{"formula": "MoOCl4 adsorbed on NH-precovered Mo(110) with 10.7 NH per nm²", "case": "A = 1.12 nm²", "xc": "optB88-vdW//rev-vdW-DF2", "remark": "the same calculation in rev-vdW-DF2 missed its lab check on clean surfaces; the layer rearranges into a higher form than its reference, and a lower one may exist; an adsorbed state may be short-lived; it may split as it lands", "change in adsorption energy from the clean surface (positive if weaker) [eV]": 2.54}
{"formula": "Ni(iPr-amd)2 adsorbed on Al/Ni-terminated NiAl(110) precovered with 0.6 iPr-amd per nm²", "case": "1.64 nm² cell, iPr-amd: N,N'-diisopropylacetamidinate", "xc": "RPBE//rev-vdW-DF2", "remark": "the same calculation in rev-vdW-DF2 missed its lab check on clean surfaces; it binds differently on the clean surface", "change in adsorption energy from the clean surface (positive if weaker) [eV]": -0.22}
{"formula": "CO2(ads) on O-precovered Ru(10-15) with an O areal density of 8.9 × 10^14 cm⁻²", "case": "A = 1.35 nm²", "xc": "RPBE//rev-vdW-DF2", "remark": "the same calculation in rev-vdW-DF2 missed its lab check on clean surfaces; the search may have missed a lower arrangement of the layer; it binds differently on the clean surface", "change in adsorption energy from the clean surface (positive if weaker) [eV]": 0.36}
{"formula": "Rh(C2H4)2Cp adsorbed on Rh(111) precovered with 5.7 NH per nm²", "case": "A = 1.57 nm²", "xc": "RPBE//rev-vdW-DF2", "remark": "the same calculation in rev-vdW-DF2 missed its lab check on clean surfaces; it binds differently on the clean surface", "change in adsorption energy from the clean surface (positive if weaker) [eV]": -0.08}